Compound	Symmetry	System	Method	Remark	Surface energy [J/m²]
rhombohedral Pd2Ni3 (10-11) surface	#166	4.5 Å thick film	MACE-MPA-0 (machine-learned potential)	-	1.75
rhombohedral Co3Cu2Al2 (11-20) surface	#160	6.5 Å thick film	MACE-MPA-0 (machine-learned potential)	-	1.51
Sc4CN	C2/m	(010) surface, 6.5 Å film	HSE	doubtful: it includes the strain energy of another functional's geometry	1.96
tetragonal Zr4Cu3 (100) surface	#139	8.0 Å thick film	EAM (force field)	-	1.43
monoclinic Rb4Hg2O (110) surface	#12	4.1 Å thick film	DFT-LDA	doubtful: it includes the strain energy of another functional's geometry	0.28
monoclinic NiAu5 (100) surface	#12	4.4 Å thick film	HSE	doubtful: it includes the strain energy of another functional's geometry	1.06
tetragonal Ru2CoNiAl4 (100) surface	#139	4.2 Å thick film	HSE	doubtful: it includes the strain energy of another functional's geometry	2.45
tetragonal Ti2WAl (110) surface	#123	11.4 Å thick film	HSE	doubtful: it includes the strain energy of another functional's geometry	2.56
rhombohedral Ru2Ir2Co (11-20) surface	#160	6.7 Å thick film	MACE-MPA-0 (machine-learned potential)	-	2.73
cubic Cs2KInCl6 (110) surface	#225	11.5 Å thick film	r²SCAN+SOC	doubtful: it includes the strain energy of another functional's geometry	0.20
tetragonal MoNiAu2 (110) surface	#99	3.9 Å thick film	HSE	doubtful: it includes the strain energy of another functional's geometry	1.53
tetragonal Pd4Ag5 (001) surface	#139	7.9 Å thick film	DFT-LDA	doubtful: it includes the strain energy of another functional's geometry	1.77
rhombohedral ordered BaS0.25Se0.75 (11-20) surface	#166	6.9 Å thick film	DFT-LDA	doubtful: it includes the strain energy of another functional's geometry	0.86
tetragonal TaNb2O6 (001) surface	#136	4.4 Å thick film	HSE	doubtful: it includes the strain energy of another functional's geometry	1.49
tetragonal MgIn8 (001) surface	#139	9.8 Å thick film	HSE	doubtful	0.34
hexagonal CaCdPb (10-10) surface	#189	20.0 Å thick film	GGA-PBEsol	-	0.81
trigonal Sr6Pt2Au (11-20) surface	#162	7.4 Å thick film	HSE	doubtful: it includes the strain energy of another functional's geometry	0.57
monoclinic IrSnSe (010) surface	#14	9.5 Å thick film	DFT-LDA	doubtful: it includes the strain energy of another functional's geometry	1.49
monoclinic Al2Si2O7 (010) surface	#12	8.1 Å thick film	r²SCAN+D3(BJ)	-	1.52
SrZnGa	P63/mmc	(11-20) surface, 9.1 Å film	GGA-PBEsol	-	0.97
tetragonal SrAu2Al2 (100) surface	#129	6.7 Å thick film	PET-MAD-S 1.6 (machine-learned potential)	-	0.96
orthorhombic YNiGe2 (001) surface	#63	8.3 Å thick film	GGA-PBEsol	-	1.18
Sc5Sb4Se	Immm	(010) surface, 8.6 Å film	DFT-LDA	doubtful: it includes the strain energy of another functional's geometry	0.73
orthorhombic YGe3 (100) surface	#63	4.0 Å thick film	PET-OMat-S (machine-learned potential)	-	0.89
trigonal Fe4Co (10-10) surface	#164	6.3 Å thick film	r²SCAN	doubtful	-0.11
tetragonal Zr4CoNi (100) surface	#97	12.7 Å thick film	SevenNet-0 (machine-learned potential)	-	2.06
WRuGe2	Fm-3m	(110) surface, 4.3 Å film	GGA-PBEsol	-	1.16
WTiC2	P31m	(10-10) surface, 5.9 Å film	r²SCAN+SOC	-	2.33
hexagonal Y3IrPd2Al3 (10-10) surface	#189	18.1 Å thick film	DFT-LDA	doubtful: it includes the strain energy of another functional's geometry	1.65
OsSbTe	P21/c	(100) surface, 12.1 Å film	PET-OMat-S (machine-learned potential)	-	1.05
rhombohedral KScSe2 (11-20) surface	#166	3.9 Å thick film	HSE	-	0.32
tetragonal Nb2Pt (101) surface	#140	12.0 Å thick film	HSE	doubtful: it includes the strain energy of another functional's geometry	2.61